First-principles data

Calculations on a neutral Co vacancy (next to 7 Si) in Ru3Co5Si8 (R3) (32-atom cell, from the pure elements) with r2SCAN+rVV10 (remark: doubtful: it includes the strain energy of another functional's geometry) yield a ΔE_f of 1.17 eV.
With r²SCAN, we obtain for a neutral N vacancy in BaBe2N2 (I4/mcm) (30-atom cell) a mean outward displacement of first-shell atoms from the defect site of 0.102 Å and a maximum host-atom displacement of 0.121 Å.
With r²SCAN, we obtain for the (11-20) facet of hexagonal Li2S (dilithium sulfide) (P63/mmc, No. 194) (film 5.8 angstroms in thickness) an ionization potential (IP) of 5.24 eV.
With vdW-DF-C09, we obtain for a substitutional Ag impurity at the Sn site in ilmenite-type zinc tin trioxide (R-3, No. 148) (1 out of 8) (remark: doubtful: it includes the strain energy of another functional's geometry) a substitutional energy of 5.87 eV.
With OFR2, we obtain for rhombohedral La3AlS6 (R3, No. 146) an atomic volume of 24.8 Å^3/atom.
Calculations on 1T-vanadium(IV) sulfide (P-3m1, No. 164) with HSE06+D3(BJ) yield a largest atomic spin magnetic moment of 1.262 μ_B.
With GGA-PBEsol, we obtain for a neutral W-on-Te antisite (site 1 of 4) in WMo3S4Te4 (Cm) (24-atom cell) a calculated HOMO-LUMO gap of 0.079 eV.
Calculations on a substitutional Si impurity at the Al site in orthorhombic Cr5Al (Cmmm, No. 65) (1 out of 4) with HSE06 (remark: doubtful: the moment doesn't fit the electron count, so bands are partly filled on this k-mesh) yield a total magnetic moment per cell of 12.25 μ_B and a largest atomic spin magnetic moment of 3.206 μ_B.
Calculations on the (0 0 1) facet of monoclinic La8Al2Ge (C2/m, No. 12) (film 13.4 angstroms in thickness) with HISS yield a calculated band-gap energy of 0.00 eV.
With HSE06, we obtain for the neutral H interstitial in orthorhombic Zn3Se2Te (C222, No. 21) (vs. pure elements, 24 atoms/cell) (remark: doubtful: it includes the strain energy of another functional's geometry) a ΔE_f of 2.50 eV.
With GGA-PBEsol, we obtain for a neutral vacant Ru site in trigonal Ba3Ru2BiO9 (P-3m1, No. 164) (30 atoms/cell) a density of electronic states g(E) within roughly 0.4 eV on either side of the Fermi level of 0.551 states/eV per atom.
Calculations on a neutral vacant F site (site 3 of 3) in triclinic AgSnF6 (P-1, No. 2) (vs. pure elements, 32 atoms/cell) with BEEF-vdW (remark: doubtful: it includes the strain energy of another functional's geometry) yield a ΔE_f of 1.56 eV.